Simulation summary

| compound | symmetry | case | theory | result | lab value |
|---|---|---|---|---|---|
| MgS | P63mc | -2.25% biaxial strain in the (11-20) plane | r2SCAN+D3(BJ)-ATM | lowest q = 0 optical phonon frequency ν<sub>opt</sub> (minus sign if imaginary) 60.42 cm^-1; one-third of the trace of the high-frequency dielectric tensor 3.786; zero-frequency electronic refractive index (directional average) 1.946 | unstrained MgS (B1, Fm-3m): refractive index = 2.271 (at 589 nm); unstrained MgS (rock salt, Fm-3m): electronic permittivity = 5.1 |
| chalcopyrite CuGaSe2 | I-42d | - | r2SCAN | lowest q = 0 optical phonon frequency ν<sub>opt</sub> (minus sign if imaginary) 65.43 cm^-1 | - |